formula & symmetry & system & theory & remark & result \\
\hline
α-alumina & R-3c & Ga-H pair (Ga(Al)–Hᵢ), N↑ − N↓ equivalent to 1 μB at q = -2 and 0 μB at q = -3, higher-lying local minimum at q = -2 & DD-r2SCAN & it has rearranged away from the named sites; the pair isn't bound at some charges; such values missed their lab check & E_rel (q = -2, from the q = -3 geometry) 1.95 eV; Huang–Rhys factor in charge state -2, starting from the geometry of charge state -3 32; effective phonon energy at charge -2, -2/-3 configuration coordinate 54 meV; E_rel (q = -3, from the q = -2 geometry) 1.92 eV; Huang–Rhys factor in charge state -3, starting from the geometry of charge state -2 29; effective phonon energy at charge -3, -2/-3 configuration coordinate 61 meV \\
reaction Ir(EtCp)(chd)* → Ir(cyclo[CH2CHCHCHCHCH])(EtCp)* + H* on Ir(111) precovered with 1.2 (EtCp) per nm² & - & 1.61 nm² cell, chd: 1,3-cyclohexadiene & optB88-vdW//rev-vdW-DF2 & the same calculation in rev-vdW-DF2 missed its lab check on clean surfaces' barriers & energy barrier for the surface reaction from the adsorbed initial state 0.68 eV; transition-state destabilisation relative to the clean surface, both energies referenced to the gas (positive = less stable) 0.36 eV \\
hydroxylated monoclinic HfO2(-111), with 2.3 terminal OH, 2.3 bridging OH and 2.3 H2O per nm² & - & Hf atom (in C6H19HfN3; bonded to 3 N, and to 3 O of the surface) of reacted Hf(NMe2)4 (split into C6H19HfN3 (with H from the slab, on Hf and O) and C2H7N (with H from the slab, with no bond to the surface)), coverage 0.76 per nm² & r2SCAN ΔSCF on r2SCAN+rVV10 geometries & its lab check passed, but had no case like this; other products may be lower; less sure for a transition metal in a compound & Hf 4f7/2 chemical shift referenced to the substrate's own Hf 4f7/2 line -0.05 eV; initial-state contribution to the substrate-referenced hafnium 4f7/2 binding-energy shift -0.05 eV; Hf 4f7/2 XPS shift due to final-state effects, measured from the substrate's own peak 0.00 eV \\
the first intermediate in the aqueous cleavage of the Ge-N bond of Ge(OH)3-NHGeH3 (a cluster model of germanium oxynitride) by H2O2 (keeping its O-O bond) & - & 3 further explicit waters, etchant at 1 mol/L, associative path; at this point: adduct & ωB97M-V/SMD//B3LYP-D4 & - & Wiberg bond index (WBI) for the Ge-N bond to the departing group 0.47; IAO partial charge of the central Ge 1.69 e; net atomic charge of the leaving N from IAO population analysis -0.86 e \\
a-GaZnO (Ga:Zn = 2:1) & - & O atom (neighbours Ga at 1.85 Å (which has 4 O), Ga at 1.92 Å (4 O), Ga at 1.96 Å (5 O); 2.21 Å from the defect) at an O vacancy (charge +2; the missing O was bonded to 3 Ga; nearest metals Ga at 2.0 Å, Ga at 2.2 Å, Ga at 2.4 Å, Zn at 3.1 Å and Ga at 3.1 Å) & r2SCAN with a full core hole & such values missed their lab check; a learned potential made the glass & change in oxygen K-edge X-ray absorption onset energy from that of the same atom without the defect 0.46 eV; O K-edge XANES centroid shift (same atom, with defect minus without) -0.14 eV \\
zircon-type ZrSiO₄ & - & F-vacancy pair (F(O)–v(O)), charge -2, spin 1/2, about Cs symmetry, nucleus: Zr with 6 O at 2.11 to 2.33 Å and 1 F at 2.26 Å, 3.38 Å from the atom with the most spin & DD-PBE0 on HSE06 geometries & hardly checked against measurements for such a metal; much of the isotropic part may be the PAW potential's error; the isotropic part is numerically unsure by about 3 MHz; the orbital term is left out, and may be large; the isotropic part lacks core polarization & ⁹¹Zr Fermi contact term A_iso 11.2 MHz \\
interstitial O near the interface of SiO₂ on the polar faces of 4H-SiC & - & 2.0 Å into the amorphous SiO2 from interface 2, the C face, (000-1), of 4H-SiC against SiO2, bonded to 1 O + 1 Si at charge 0, bonded to 2 Si at charge -2, Fermi level at the VBM of 4H-SiC, against O2 molecules & HISS & one site in one model; its rebonding leaves an atom further out short of a bond; not converged with the cell's size; its depth differs with its charge; not checked against measurements & formation energy (q = -2) 5.36 eV \\
a-InGaO (In:Ga = 3:1) & - & O atom (bonded to 5 In; to 4 In without the defect; 2.71 Å from the defect) at interstitial H (charge -1; as H on metal; nearest metals In at 1.8 Å, In at 1.9 Å, In at 2.9 Å, In at 3.2 Å and In at 3.3 Å) & r2SCAN & not checked against measurements; a learned potential made the glass; usually not the lowest form at this charge; without the cell's charged background, about 0.2 eV higher per unit of positive charge; with the core hole its sign may differ & initial-state ΔBE(O 1s) vs. the O mean in the defect-free film -0.26 eV; initial-state oxygen 1s core-electron binding energy minus that of the same atom without the defect 0.03 eV \\
RhCl₃ adsorbed on Si-terminated MnP-structured RhSi(011) (b < a < c) precovered with 7.6 Cl nm⁻² & - & simulation cell of 1.58 nm² in the surface plane & rev-vdW-DF2 & this method missed its lab check on clean surfaces; the layer rearranges into a higher form than its reference, and a lower one may exist; an adsorbed state may be short-lived; it may split as it lands & E_ads − E_ads(clean surface), positive if weaker 2.08 eV \\
RhAl(110)/Pca2_1-HfO₂(001)/RhAl(110) heterostructure under short-circuit boundary conditions & - & 8 cation planes thick, CsCl-type RhAl strained to fit the film, abrupt single-domain model, polarization counted from cubic fluorite, polarized from bottom to top, with one O moved from the film's outermost layer into the electrode at the top interface, one per 79 Å², neutral cell, planes counted from the interface that the polarization points away from & r2SCAN+rVV10 & not checked against measurements; an electrode reconstructed & defect-induced band shift in cation layer 1 with respect to the Fermi level -0.03 eV; defect-induced band shift in cation layer 2 with respect to the Fermi level -0.06 eV; defect-induced band shift in cation layer 3 with respect to the Fermi level -0.09 eV; defect-induced band shift in cation layer 4 with respect to the Fermi level -0.12 eV; defect-induced band shift in cation layer 5 with respect to the Fermi level -0.15 eV; defect-induced band shift in cation layer 6 with respect to the Fermi level -0.17 eV \\
ruthenium (Ru) & P6₃/mmc & ordered alloy with Li on 1 of 16 Ru sites, P-6m2 Ru₁₅Li cell, zero net charge, [0001] tensile loading, transverse and shear stresses relaxed & r2SCAN & run without spin, though a magnetic state lies lower at the highest stress & true tensile stress σ at ε = 15% 31.1 GPa; true tensile stress σ at ε = 17.5% 30.6 GPa; true tensile stress σ at ε = 20% 29.5 GPa \\
the reaction Co(CH3CH(CH3)NCHCHNC(CH3)CH3)(iPr-dad)* → Co(iPr-dad)* + CH3CH(CH3)NCHCHNC(CH3)CH3* on Al/Co-terminated CoAl(110) & - & iPr-dad: 1,4-diisopropyl-1,4-diazabutadiene & harmonic transition-state theory on RPBE//rev-vdW-DF2 & the program warned about an electronic state; the barrier may be far too high, as the path may not begin at the reactant's lowest pose & log10 of the forward rate constant in s⁻¹ at 200 °C 7.3; log10 of the forward rate constant in s⁻¹ at 300 °C 8.3; log10 of the forward rate constant in s⁻¹ at 400 °C 9.1 \\
W_i in amorphous Al₃O₃N & - & net charge +4, mean of per-cell minimum-energy sites & r2SCAN & this method missed its lab check; a learned potential made the glass & shortest interatomic distance from W 1.86 Å \\
a free-standing (100) film of 8 cation layers cut from tetragonal (P42/nmc) Hf0.5Zr0.5O2 & - & indexed on a 3.6 × 3.6 × 5.2 Å cell, Hf and Zr in alternate planes, with 1 × (O replaced by NH) on each face per 37 Å² cell & one-shot HSE06 on r2SCAN+rVV10 orbitals and geometries & this method missed its lab check; it may have no barrier to the lower form; sensitive to the arrangement of H; only metastable; the k-mesh can miss a band edge & IE from the bulk valence band edge (two-face mean) 7.29 eV \\
monoclinic ZrO2 & P21/c & Ga on Zr's site next to Si on Zr's site, charge 0, spin 1/2, about C1 symmetry, nucleus: O with 4 Zr at 2.15 to 2.36 Å, 2.51 Å from the atom with the most spin & r2SCAN on HSE06 geometries & a lower, rearranged state exists & ¹⁷O NQCC -0.88 MHz; atomic spin population (Voronoi partitioning) 0.043 electrons \\
α-cristobalite SiO2(101) with 4.9 single silanols per nm² & - & band of the bend of OH bonded to Si (the highest in wavenumber of 3 such; one mode per cell) at the reacting site after the step O-H* + SiPh(OMe)3 → O-SiPh(OMe)2* + MeOH, 1.6 nm² cell & r2SCAN+rVV10 & not checked against measurements; the product may have lower forms & infrared intensity per cell for polarization perpendicular to the surface 6.9 km/mol \\